DFT results

Compound, Symmetry, Case, Theory, Result
RbNbCl₆, R3̄, -, DFT-PBEsol, calculated bandgap 2.3 eV
Ca4La, R-3m, "(11-20) surface, 5.7 Å film", DFT-HSE06, mean density of states in a window of roughly ±0.2 eV centred on E_F 1.136 states/eV per atom